Calculated properties

Task: estimate the r2SCAN+rVV10 result for P6/mmm SrPd5(10-10) on P-31m Ta2N(0001), fit 3.
Answer: work of interfacial separation 5.07 J/m2, shortest film–substrate distance 2.40 Å and contact potential 0.443 eV